First-principles data

Calculations on Ca2HfZrO6 (P4/mmm) with DFT-PBEsol yield an electron effective mass m* of 0.50 mₑ.
Calculations on Pb5SSe2Te2 (R3m) (+1.2% biaxial strain in the (0001) plane) with optB88-vdW yield an electron effective mass m* of 0.14 mₑ.